DFT results

* clean (111) surface of iridium, surface Ir atom (bonded to 9 Ir, and to Cl of the adsorbate; level with the adsorbate-free surface's top heavy atom; one of 5 alike) beside the adsorbed product of the step WCl5 → WCl4* + Cl*, adsorption density 0.98 nm⁻²: r2SCAN ΔSCF on r2SCAN+rVV10 geometries (remark: its lab check passed, but had no case like this; the product may have lower forms) Ir 4f7/2 binding energy (referenced to the Fermi level, calibrated to one measured line) 60.52 eV, Ir 4f7/2 relative binding energy (substrate line set to zero) -0.29 eV, initial-state contribution to the Ir 4f7/2 core-level shift relative to the substrate peak -0.31 eV, Ir 4f7/2 core-level shift from the substrate line (final-state part only) 0.02 eV